With r²SCAN+SOC, we obtain for Zn2Pd9Pt in P4/mmm a D(E) averaged from about 0.4 eV below to about 0.4 eV above EF of 1.008 states/eV per atom. Calculations on a neutral magnesium-site vacancy (VMg) (next to 12 Mg) in AlMg7 in I4/mmm (supercell size: 40 atoms) with vdW-DF-cx yield a D(E) averaged from about 0.4 eV below to about 0.4 eV above EF of 0.453 states/eV per atom. Calculations on zinc at the gold position (ZnAu) (9-fold site) in Au3BaSi in I4mm (1 of 15 replaced) with r²SCAN+SOC yield a D(E) averaged from about 0.4 eV below to about 0.4 eV above EF of 0.387 states/eV per atom. Calculations on a neutral Ni-on-P antisite in SrNi6P2 in P4/mmm (36-atom cell) with DFT (PBEsol) yield a D(E) averaged from about 0.4 eV below to about 0.4 eV above EF of 1.194 states/eV per atom, a degree of spin polarisation around EF of -1.65 % and a largest atomic spin magnetic moment of 0.041 μB. With DFT (r2SCAN), we obtain for AuNi2ZrHf in Cmmm a D(E) averaged from about 0.4 eV below to about 0.4 eV above EF of 0.614 states/eV per atom and a mixing enthalpy with respect to P4/mbm Hf2Ni2Au and P4/mbm Zr2Ni2Au of 1.984 meV per atom. Calculations on tin at the arsenic position (SnAs) in Cu2UAs2 in P-3m1 (1 of 18 replaced) with DFT (r2SCAN) yield a D(E) averaged from about 0.4 eV below to about 0.4 eV above EF of 0.593 states/eV per atom, a degree of spin polarisation around EF of 59.26 %, a total spin magnetic moment of the cell of 18.75 μB and a largest atomic spin magnetic moment of 2.164 μB. Calculations on lithium at the chromium position (LiCr) in Cr2Ta in Fd-3m (dopant: Li, 6.25%) with DFT (PBEsol) yield a D(E) averaged from about 0.4 eV below to about 0.4 eV above EF of 0.839 states/eV per atom. Calculations on RuCrNb2N2 in P4mm with DFT (r2SCAN) yield a D(E) averaged from about 0.4 eV below to about 0.4 eV above EF of 0.671 states/eV per atom. Calculations on TiNb2Ru6Al3 in I4/mmm with hybrid DFT (HSE06) yield a D(E) averaged from about 0.4 eV below to about 0.4 eV above EF of 0.373 states/eV per atom. With rev-vdW-DF2, we obtain for NbTaN in Cm a D(E) averaged from about 0.4 eV below to about 0.4 eV above EF of 0.407 states/eV per atom. With SG4, we obtain for a neutral palladium-site vacancy (VPd) (site 2 of 3) in Cu6Pd6Ca in C2/m (supercell size: 26 atoms) a D(E) averaged from about 0.4 eV below to about 0.4 eV above EF of 0.394 states/eV per atom. Calculations on bromine at the selenium position (BrSe) (site 3 of 4) in ordered Hf0.75Ti0.25Se2 in P-3m1 (1 of 24 replaced) with rVV10 yield a D(E) averaged from about 0.4 eV below to about 0.4 eV above EF of 0.284 states/eV per atom. Calculations on a neutral F interstitial in Zr3TiTe8 in C2/m (24-atom cell) with rVV10 yield a D(E) averaged from about 0.4 eV below to about 0.4 eV above EF of 0.372 states/eV per atom. Calculations on the neutral strontium self-interstitial (Sr_i) in PdPt8CaSr2 in C2/m (supercell size: 36 atoms) with r²SCAN+SOC yield a D(E) averaged from about 0.4 eV below to about 0.4 eV above EF of 0.564 states/eV per atom. With TM, we obtain for Sn2Ru in I4/mcm a D(E) averaged from about 0.4 eV below to about 0.4 eV above EF of 0.675 states/eV per atom. Calculations on a neutral Sn vacancy (next to 2 S and 4 Se) in Sn4S3Se3Te2 in Pm (24-atom cell) with DFT (r2SCAN) yield a D(E) averaged from about 0.4 eV below to about 0.4 eV above EF of 0.162 states/eV per atom. With HLE17, we obtain for AlGaPdRu in Pmmm a D(E) averaged from about 0.4 eV below to about 0.4 eV above EF of 0.328 states/eV per atom. With DFT (r2SCAN), we obtain for N substituting for O in Sr2HfCoO6 in I4/mmm (1 in 18) a D(E) averaged from about 0.4 eV below to about 0.4 eV above EF of 0.130 states/eV per atom, a degree of spin polarisation around EF of -82.69 %, a total spin magnetic moment of the cell of 4 μB and a largest atomic spin magnetic moment of 0.813 μB. With DFT (PBEsol), we obtain for In3Ag in Pm-3m (remark: doubtful) a D(E) averaged from about 0.4 eV below to about 0.4 eV above EF of 0.406 states/eV per atom. With DFT (r2SCAN), we obtain for InPt6Sc in P4/mmm a D(E) averaged from about 0.4 eV below to about 0.4 eV above EF of 0.585 states/eV per atom. With hybrid DFT (HSE06), we obtain for cadmium at the gallium position (CdGa) in Ga2Zn7Sc3 in C2/m (1 of 6 replaced) a D(E) averaged from about 0.4 eV below to about 0.4 eV above EF of 0.484 states/eV per atom. With DFT (PBEsol), we obtain for antimony at the tellurium position (SbTe) in NpAsTe in P4/nmm (dopant: Sb, 25%) a D(E) averaged from about 0.4 eV below to about 0.4 eV above EF of 2.253 states/eV per atom, a degree of spin polarisation around EF of 86.24 %, a total spin magnetic moment of the cell of 13.68 μB and a largest atomic spin magnetic moment of 3.357 μB. Calculations on gold at the molybdenum position (AuMo) in A15 IrMo3 (1 of 24 replaced) with DFT (PBEsol) yield a D(E) averaged from about 0.4 eV below to about 0.4 eV above EF of 0.945 states/eV per atom. With MS-B86bl, we obtain for Nb3Ti in P4/mmm a D(E) averaged from about 0.4 eV below to about 0.4 eV above EF of 1.528 states/eV per atom.